Task: estimate the DFT-LDA result for 16-formula-unit rock-salt MgO supercell with 2 Nb_Mg and 6 Li_Mg (lowest arrangement found, stress-free, space group Fmmm, pseudocubic axes a ≤ b ≤ c) (remark: the same calculation in r2SCAN+rVV10 missed its lab check).
Answer: soft-mode frequency along a 178 cm-1, soft-mode frequency along b 203 cm-1, soft-mode frequency along c 203 cm-1, soft-mode share of the ionic permittivity along a 0.19, soft-mode share of the ionic permittivity along b 0.13 and soft-mode share of the ionic permittivity along c 0.13

Q: What does r2SCAN+rVV10 give for 16-formula-unit rock-salt MgO supercell with 2 Ga_Mg and 2 Li_Mg (zero-stress geometry in P4/mmm, lowest-energy atomic arrangement found, axes chosen so that a$_{pc}$ ≤ b$_{pc}$ ≤ c$_{pc}$) (remark: this method missed its lab check)?
A: The soft-mode frequency along a is 185 cm-1, the soft-mode frequency along b is 285 cm-1, the soft-mode frequency along c is 285 cm-1, the soft-mode share of the ionic permittivity along a is 0.24, the soft-mode share of the ionic permittivity along b is 0.15 and the soft-mode share of the ionic permittivity along c is 0.15.

Task: estimate the DFT-LDA result for rutile TiO2 with 3 Sb for Ti and 1 Li for Ti in 16 formula units (lowest arrangement found, stress-free, space group C2, the ideal rutile cell's axes a ≤ b) (remark: the same calculation in r2SCAN+rVV10 missed its lab check; the rutile cell can't hold a distortion that may lower it; undoped rutile TiO2 comes out much too soft).
Answer: soft-mode frequency along a 65 cm-1, soft-mode frequency along b 65 cm-1, soft-mode frequency along c 102 cm-1, soft-mode share of the ionic permittivity along a 0.41, soft-mode share of the ionic permittivity along b 0.44 and soft-mode share of the ionic permittivity along c 0.13

Q: What does r2SCAN+rVV10 give for bismuth- and potassium-codoped perovskite SrZrO$_{3}$, 1 Bi and 1 K for Sr per 8 formula units (lowest-energy config. found, stress = 0, SG P1, pseudocubic a ≤ b ≤ c) (remark: this method missed its lab check; functionals give different space groups; the cell is polar, so this may be a frozen ferroelectric's response)?
A: The soft-mode frequency along a is 213 cm-1, the soft-mode frequency along b is 61 cm-1, the soft-mode frequency along c is 53 cm-1, the soft-mode share of the ionic permittivity along a is 0.15, the soft-mode share of the ionic permittivity along b is 0.14 and the soft-mode share of the ionic permittivity along c is 0.15.

Q: What does r2SCAN+rVV10 give for (Nd, H) co-doped rutile TiO$_{2}$ (1 Ti-site Nd and 1 interstitial H in 16 f.u.) (most stable configuration found, cell and ions fully relaxed, P1 symmetry, ideal rutile axes (a ≤ b)) (remark: this method missed its lab check; the rutile cell is partly reconstructed; the rutile cell can't hold a distortion that may lower it; the cell is polar, so this may be a frozen ferroelectric's response; undoped rutile TiO2 comes out much too soft)?
A: The soft-mode frequency along a is 113 cm-1, the soft-mode frequency along b is 54 cm-1, the soft-mode frequency along c is 72 cm-1, the soft-mode share of the ionic permittivity along a is 0.12, the soft-mode share of the ionic permittivity along b is 0.18 and the soft-mode share of the ionic permittivity along c is 0.15.

Task: estimate the DFT-LDA result for the perovskite phase of BaTiO$_{3}$ ((001) film coherently strained to LaNiO$_{3}$, space group P4mm, pseudocubic axes with a ≤ b) (remark: the same calculation in r2SCAN+rVV10 missed its lab check; the cell is polar, so this may be a frozen ferroelectric's response; r2SCAN+rVV10 missed a lab check of how strain shifts anatase's soft mode).
Answer: soft-mode frequency along a 186 cm-1, soft-mode frequency along b 186 cm-1, soft-mode frequency along c 170 cm-1, soft-mode share of the ionic permittivity along a 0.10, soft-mode share of the ionic permittivity along b 0.10 and soft-mode share of the ionic permittivity along c 0.61

Task: estimate the r2SCAN+rVV10 result for a (100) superlattice of anatase TiO2 and SiO2 (2 and 1 cation planes in turn, stress-free, space group P1, the ideal anatase cell's axes) (remark: this method missed its lab check).
Answer: soft-mode frequency along a 280 cm-1, soft-mode frequency along b 154 cm-1, soft-mode frequency along c 330 cm-1, soft-mode share of the ionic permittivity along a 0.24, soft-mode share of the ionic permittivity along b 0.21 and soft-mode share of the ionic permittivity along c 0.09

Task: estimate the r2SCAN+rVV10 result for (Sc, Sb) co-doped anatase TiO$_{2}$ (1 Sc_Ti + 1 Sb_Ti in 16 f.u.) (minimum-energy configuration among those sampled, fully optimized, Pm symmetry, axes as in undistorted anatase, ordered a ≤ b) (remark: this method missed its lab check).
Answer: soft-mode frequency along a 60 cm-1, soft-mode frequency along b 248 cm-1, soft-mode frequency along c 322 cm-1, soft-mode share of the ionic permittivity along a 0.14, soft-mode share of the ionic permittivity along b 0.55 and soft-mode share of the ionic permittivity along c 0.29

Q: What does r2SCAN+rVV10 give for a (111)-stacked superlattice of perovskite-structured BaTiO$_{3}$ and CaTiO$_{3}$ (alternating layers 3 and 1 cation planes thick, no external stress, P1 structure, pseudocubic setting with a ≤ b ≤ c) (remark: this method missed its lab check; the cell is polar, so this may be a frozen ferroelectric's response)?
A: The soft-mode frequency along a is 68 cm-1, the soft-mode frequency along b is 106 cm-1, the soft-mode frequency along c is 173 cm-1, the soft-mode share of the ionic permittivity along a is 0.41, the soft-mode share of the ionic permittivity along b is 0.15 and the soft-mode share of the ionic permittivity along c is 0.23.

Q: What does DFT-LDA give for perovskite SrZrO3 with 2 Ga for Zr and 1 O vacancy in 8 formula units (lowest arrangement found, stress-free, space group Amm2, pseudocubic axes a ≤ b ≤ c) (remark: the same calculation in r2SCAN+rVV10 missed its lab check; the cell is polar, so this may be a frozen ferroelectric's response; its symmetry isn't settled)?
A: The soft-mode frequency along a is 62 cm-1, the soft-mode frequency along b is 62 cm-1, the soft-mode frequency along c is 99 cm-1, the soft-mode share of the ionic permittivity along a is 0.19, the soft-mode share of the ionic permittivity along b is 0.19 and the soft-mode share of the ionic permittivity along c is 0.10.

Task: estimate the DFT (PBEsol) result for perovskite SrHfO3 with 1 La for Sr and 1 K for Sr in 8 formula units (lowest arrangement found, stress-free, space group Pm, pseudocubic axes a ≤ b ≤ c) (remark: the same calculation in r2SCAN+rVV10 missed its lab check).
Answer: soft-mode frequency along a 121 cm-1, soft-mode frequency along b 197 cm-1, soft-mode frequency along c 210 cm-1, soft-mode share of the ionic permittivity along a 0.12, soft-mode share of the ionic permittivity along b 0.10 and soft-mode share of the ionic permittivity along c 0.16

Q: What does DFT (PBEsol) give for perovskite BaZrO3 with 1 Bi for Ba and 1 Na for Ba in 8 formula units (lowest arrangement found, stress-free, space group Pm, pseudocubic axes a ≤ b ≤ c) (remark: the same calculation in r2SCAN+rVV10 missed its lab check; the cell is polar, so this may be a frozen ferroelectric's response; its force constants are noisier than usual)?
A: The soft-mode frequency along a is 105 cm-1, the soft-mode frequency along b is 38 cm-1, the soft-mode frequency along c is 120 cm-1, the soft-mode share of the ionic permittivity along a is 0.14, the soft-mode share of the ionic permittivity along b is 0.28 and the soft-mode share of the ionic permittivity along c is 0.11.

Task: estimate the r2SCAN+rVV10 result for the Ruddlesden–Popper (RP) compound Ca$_{5}$Hf$_{4}$O$_{13}$ (cell and ions fully relaxed at 0 GPa, Cmc2₁, Ruddlesden-Popper prototype axes ordered a ≤ b) (remark: this method missed its lab check).
Answer: soft-mode frequency along a 186 cm-1, soft-mode frequency along b 186 cm-1, soft-mode frequency along c 140 cm-1, soft-mode share of the ionic permittivity along a 0.14, soft-mode share of the ionic permittivity along b 0.14 and soft-mode share of the ionic permittivity along c 0.15

Task: estimate the DFT-LDA result for the Ruddlesden–Popper (RP) compound Ba$_{4}$Hf$_{3}$O$_{10}$ ((001)-oriented film under -2% biaxial strain, space group Cmce (No. 64), ideal RP cell setting with a ≤ b) (remark: the same calculation in r2SCAN+rVV10 missed its lab check; r2SCAN+rVV10 missed a lab check of how strain shifts anatase's soft mode).
Answer: soft-mode frequency along a 207 cm-1, soft-mode frequency along b 207 cm-1, soft-mode frequency along c 140 cm-1, soft-mode share of the ionic permittivity along a 0.18, soft-mode share of the ionic permittivity along b 0.18 and soft-mode share of the ionic permittivity along c 0.16

Q: What does r2SCAN+rVV10 give for a superlattice of alternating (001) layers of rock-salt MgO and ZnO (period of 2 + 2 cation planes, relaxed to zero stress, P4/nmm symmetry, axes a$_{pc}$ ≤ b$_{pc}$) (remark: this method missed its lab check)?
A: The soft-mode frequency along a is 321 cm-1, the soft-mode frequency along b is 321 cm-1, the soft-mode frequency along c is 253 cm-1, the soft-mode share of the ionic permittivity along a is 0.80, the soft-mode share of the ionic permittivity along b is 0.80 and the soft-mode share of the ionic permittivity along c is 0.34.

Task: estimate the DFT-LDA result for the perovskite phase of KNbO$_{3}$ ((110) thin film at a biaxial misfit strain of +2%, Cm symmetry, a ≤ b in pseudocubic notation) (remark: the same calculation in r2SCAN+rVV10 missed its lab check; functionals give different space groups; the cell is polar, so this may be a frozen ferroelectric's response; one mode may be slightly unstable; r2SCAN+rVV10 missed a lab check of how strain shifts anatase's soft mode).
Answer: soft-mode frequency along a 156 cm-1, soft-mode frequency along b 156 cm-1, soft-mode frequency along c 162 cm-1, soft-mode share of the ionic permittivity along a 0.50, soft-mode share of the ionic permittivity along b 0.50 and soft-mode share of the ionic permittivity along c 0.12

Task: estimate the DFT (PBEsol) result for 16-formula-unit rock-salt MgO supercell with 1 Sc_Mg and 1 Li_Mg (zero-stress geometry in I4/mmm, lowest-energy atomic arrangement found, axes chosen so that a$_{pc}$ ≤ b$_{pc}$ ≤ c$_{pc}$) (remark: the same calculation in r2SCAN+rVV10 missed its lab check).
Answer: soft-mode frequency along a 341 cm-1, soft-mode frequency along b 341 cm-1, soft-mode frequency along c 334 cm-1, soft-mode share of the ionic permittivity along a 0.14, soft-mode share of the ionic permittivity along b 0.14 and soft-mode share of the ionic permittivity along c 0.28

Task: estimate the r2SCAN+rVV10 result for KTaO$_{3}$ (perovskite, 8 f.u. cell, 4 Na in place of K) (single SQS, fully relaxed, space group Pmm2, pseudocubic a ≤ b ≤ c) (remark: this method missed its lab check; functionals give different space groups; its force constants are noisier than usual; the soft mode is very sensitive to the pseudopotentials).
Answer: soft-mode frequency along a 101 cm-1, soft-mode frequency along b 64 cm-1, soft-mode frequency along c 85 cm-1, soft-mode share of the ionic permittivity along a 0.83, soft-mode share of the ionic permittivity along b 0.81 and soft-mode share of the ionic permittivity along c 0.44

Task: estimate the DFT-LDA result for perovskite CaTiO$_{3}$ with 1 Zn substituting for Ti and 1 O vacancy per 8 formula units (lowest-energy config. found, stress = 0, SG P1, pseudocubic a ≤ b ≤ c) (remark: the same calculation in r2SCAN+rVV10 missed its lab check; the cell is polar, so this may be a frozen ferroelectric's response).
Answer: soft-mode frequency along a 113 cm-1, soft-mode frequency along b 55 cm-1, soft-mode frequency along c 90 cm-1, soft-mode share of the ionic permittivity along a 0.15, soft-mode share of the ionic permittivity along b 0.25 and soft-mode share of the ionic permittivity along c 0.13

Q: What does DFT-LDA give for (Sc, P) co-doped anatase TiO$_{2}$ (1 Sc_Ti + 1 P_Ti in 16 f.u.) (relaxed to zero stress, lowest-energy configuration sampled, SG P1, axes as in ideal anatase, a ≤ b) (remark: the same calculation in r2SCAN+rVV10 missed its lab check; the cell is polar, so this may be a frozen ferroelectric's response)?
A: The soft-mode frequency along a is 67 cm-1, the soft-mode frequency along b is 249 cm-1, the soft-mode frequency along c is 326 cm-1, the soft-mode share of the ionic permittivity along a is 0.16, the soft-mode share of the ionic permittivity along b is 0.12 and the soft-mode share of the ionic permittivity along c is 0.33.